Simulation summary

| crystal | system | method | remark | result |
|---|---|---|---|---|
| short-circuited VN(001)/wurtzite Al₀.₆₇Sc₀.₃₃N(0001)/VN(001) capacitor | 8 cation layers, cation-ordered alloy with the minority species in zigzag chains, rocksalt-structured VN strained into lattice match with the film, sharp-interface monodomain model, layers indexed from the interface at the tail of P | r2SCAN+rVV10 | not checked against measurements | out-of-plane polar cation–anion displacement in cation layer 7 0.46 Å; out-of-plane polar cation–anion displacement in cation layer 8 0.47 Å |
| a shorted capacitor of wurtzite Al0.67Sc0.33N (0001) between Ti-ended TiN(111) electrodes | 8 cation planes thick, ordered alloy with zigzag chains of the rarer cation, rock-salt TiN strained to fit the film, abrupt single-domain model, polarized from bottom to top, with one N vacancy in the layer of cation plane 6 from the bottom, one per 55 Å², neutral cell, planes counted from the interface that the polarization points away from | r2SCAN+rVV10 | not checked against measurements; the electrode is strained by up to 5.6% | out-of-plane polar cation–anion displacement in cation layer 7 0.59 Å; out-of-plane polar cation–anion displacement in cation layer 8 0.63 Å |
| short-circuited CoAl(110)/wurtzite AlN(0001)/CoAl(110) capacitor | 8 cation planes thick, CsCl-type CoAl strained to fit the film, abrupt single-domain model, polarized from bottom to top, with one N vacancy in the outermost layer at the top interface, one per 42 Å², neutral cell, planes counted from the interface that the polarization points away from | r2SCAN+rVV10 | not checked against measurements | out-of-plane polar cation–anion displacement in cation layer 7 0.60 Å |
| a shorted capacitor of wurtzite Al0.67Sc0.33N (0001) between Mo(110) electrodes | 8 cation planes thick, ordered alloy with zigzag chains of the rarer cation, bcc Mo strained to fit the film, single domain, with 1/3 O added for each outermost cation at its top interface, polarized away from the top interface, planes counted from the interface that the polarization points away from | r2SCAN+rVV10 | not checked against measurements; an interface reacted | out-of-plane polar cation–anion displacement in cation layer 7 0.50 Å; out-of-plane polar cation–anion displacement in cation layer 8 0.53 Å |
| metal-ferroelectric-metal stack of (001)-oriented P4mm PbTiO₃ and Au(001) electrodes at zero bias | film of 17 cation planes ending in TiO₂, fcc Au taking the film's in-plane lattice, abrupt single-domain model, planes indexed from the interface with negative polarization bound charge | r2SCAN+rVV10 | not checked against measurements; the electrode is strained by up to 5.7% | out-of-plane polar cation–anion displacement in cation layer 7 0.28 Å; out-of-plane polar cation–anion displacement in cation layer 8 0.36 Å; out-of-plane polar cation–anion displacement in cation layer 9 0.28 Å; out-of-plane polar cation–anion displacement in cation layer 10 0.36 Å; out-of-plane polar cation–anion displacement in cation layer 11 0.28 Å; out-of-plane polar cation–anion displacement in cation layer 12 0.36 Å |
| short-circuited RhAl(110)/wurtzite AlN(0001)/RhAl(110) capacitor | 8 cation planes thick, CsCl-type RhAl strained to fit the film, abrupt single-domain model, polarized from bottom to top, with one N vacancy in the outermost layer at the bottom interface, one per 83 Å², neutral cell, planes counted from the interface that the polarization points away from | r2SCAN+rVV10 | not checked against measurements; the electrode is strained by up to 6.4%; an electrode reconstructed | out-of-plane polar cation–anion displacement in cation layer 7 0.59 Å; out-of-plane polar cation–anion displacement in cation layer 8 0.62 Å |
| metal-ferroelectric-metal stack of (001)-oriented P4mm KNbO₃ and V(001) electrodes at zero bias | 17 cation planes thick, ending in KO, bcc V strained to fit the film, started as one domain, polarity named as it started, planes counted from the interface that the polarization points away from | r2SCAN+rVV10 | not checked against measurements; the electrode is strained by up to 5.8%; the film split into two opposed domains, so its polarization and field are only means | out-of-plane polar cation–anion displacement in cation layer 7 0.07 Å; out-of-plane polar cation–anion displacement in cation layer 8 0.08 Å; out-of-plane polar cation–anion displacement in cation layer 9 0.04 Å; out-of-plane polar cation–anion displacement in cation layer 10 0.01 Å; out-of-plane polar cation–anion displacement in cation layer 11 -0.02 Å; out-of-plane polar cation–anion displacement in cation layer 12 -0.08 Å |
| Ir(111)/wz-Ga₀.₆₇Sc₀.₃₃N(0001)/Ir(111) heterostructure under short-circuit conditions | 8-cation-layer monodomain film, minority cations ordered in zigzag chains, sharp interfaces, fcc Ir electrodes strained to the film lattice, layer index increasing in the direction of the polarization | r2SCAN+rVV10 | not checked against measurements | out-of-plane polar cation–anion displacement in cation layer 7 0.59 Å; out-of-plane polar cation–anion displacement in cation layer 8 0.65 Å |
| Pt(111)/wz-AlN(0001)/Pt(111) heterostructure under short-circuit conditions | 8 cation planes thick, fcc Pt strained to fit the film, abrupt single-domain model, with 1 N added for each outermost cation at its top interface, polarized toward the top interface, planes counted from the interface that the polarization points away from | r2SCAN+rVV10 | not checked against measurements; an electrode reconstructed | out-of-plane polar cation–anion displacement in cation layer 7 0.57 Å; out-of-plane polar cation–anion displacement in cation layer 8 0.57 Å |